First-principles data

PBEsol+D3 gives MgSbTe2I (C2/m, no. 12) a harmonic average of the effective mass of holes over crystal directions of 0.500 m_0.